| Formula | System | Functional | Remark | Fermi contact term for ⁶⁹Ga [MHz] | Dipolar hyperfine coupling T(⁶⁹Ga) (A∥ = A_iso + 2T) [MHz] |
|---|---|---|---|---|---|
| gallium(III) nitride (GaN) | beryllium interstitial next to a manganese-for-gallium substitution, charge +1, spin 5/2, about Cs symmetry, nucleus: Ga with 4 N at 1.91 to 1.97 Å, 3.21 Å from the atom with the most spin | r2SCAN on HSE06 geometries | the isotropic part lacks core polarization; in a test radical the isotropic part was over 25% off the all-electron value | 15.8 | 0.96 |
| monoclinic gallia | sulfur-for-oxygen substitution, charge +3, spin 1/2, on the O site with 3 Ga at a mean 1.91 Å, about C1 symmetry, nucleus: Ga with 3 O at 1.78 to 1.81 Å and 1 S at 2.36 Å, 2.36 Å from the atom with the most spin | DD-PBE0 on HSE06 geometries | this charge is never the stable one; the isotropic part lacks core polarization | -26.1 | -0.74 |